Simulation summary

According to r²SCAN, Pd4 Te1 [Fdd2] has a reflectance at a wavelength of 450 nm of 51 %, a reflectance at a wavelength of 550 nm of 58 %, a reflectance at a wavelength of 633 nm of 58 % and a reflectance at a wavelength of 650 nm of 58 %.